| Formula | Space group | System | Theory | Work function [eV] |
|---|---|---|---|---|
| (312) NiCuAl4 surface | P4/mmm, #123 | spin-unpolarized | r2SCAN | 4.1 |